First-principles data

With r²SCAN+U+rVV10, we obtain for Mn3W2Cl12 in Cm (remark: the magnetic order is undecided) a magnetization M of 0.88 μB per atom.
Calculations on LiHoSiO4 in Pnma with r²SCAN+rVV10 yield a density ρ of 5.37 g cm⁻³ and a decomposition energy ΔEd (compound minus competing phases) of 19 meV atom⁻¹.